When VNi₂CuS₄ (P4̄2m, tetragonal) is calculated with r²SCAN, the spin polarisation near the Fermi level is -95.62 % and the largest spin moment on one atom is 0.732 μB.
We ran PBEsol on magnesium orthotitanate (Mg₂TiO₄) (Imma, orthorhombic) (biaxial ε∥ = -1.6%, (010) plane) and found that its electron effective mass is 1.65 m_e.